Simulation summary

## LiUFe4P4 in Cmmm, #65
r²SCAN results
average volume per atom: 13 A^3/atom